Calculated properties

Sc4AgCu2Ga (R-3m), (10-10) surface, 5.4 Å film by HSE06 -> calculated band gap 0.00 eV
Y6Rh5Ga (Immm), (001) surface, 7.2 Å film by HISS -> calculated band gap 0.00 eV